First-principles data

h-WO$_3$ (P6/mmm), [11$\bar{2}$0] axis strained uniaxially by -1%
functional: GGA-PBE
CBM effective mass: 0.26 m₀
experiment: unstrained WO3 (P21/c): electron mass 0.9 m_e (298 K, approximate value)